DFT results

compound  symmetry  case  method  remark  result
AlN  -  Mo_{Al}, charge +2, spin 1/2, about Cs symmetry, nucleus: Al with 4 N at 1.86 to 1.94 Å, 3.21 Å from the atom with the most spin, mean of 2 alike  r2SCAN on HSE06 geometries  -  quadrupole coupling constant CQ(²⁷Al) 6.66 MHz; Voronoi atomic spin population ρ 0.009 electrons
alpha-Al2O3  R-3c  Cl on O's site next to Zr on Al's site, charge 0, spin 1, about C1 symmetry, nucleus: Al with 6 O at 1.82 to 2.00 Å, 3.72 Å from the atom with the most spin  DFT-HSE06  the ground state is unsure  quadrupole coupling constant CQ(²⁷Al) -3.91 MHz; nuclear quadrupole coupling asymmetry η 0.79; Voronoi atomic spin population ρ 0.004 electrons; s contribution to the site's PAW-sphere spin magnetisation 0.002 electrons; p contribution to the site's PAW-sphere spin magnetisation 0.002 electrons; d-orbital spin population in the atom's PAW sphere 0.001 electrons